First-principles data

- CsCl-type MgAg: PBE+D3(BJ) D(E) averaged from about 0.2 eV below to about 0.2 eV above EF 0.277 states/eV per atom, Fermi velocity averaged over the Fermi surface 12.77 10⁵ m/s, isotropically averaged Drude plasma energy 8.572 eV, ρ × λ (directional average) 9.024 10⁻¹⁶ Ω m²
- Cr2NbN3 (space group Immm): MACE-MPA-0 (machine-learned potential) bulk modulus B0 229 GPa
- As1 Mg3 P1 (space group #25), -3% equibiaxial strain in (010): HSEsol calculated Eg (direct) 1.432 eV
- strontium gallium tantalate (space group #87): DFT-PBEsol (remark: without LO-TO splitting) highest phonon wavenumber at q = 0 (without LO–TO splitting) 836 cm-1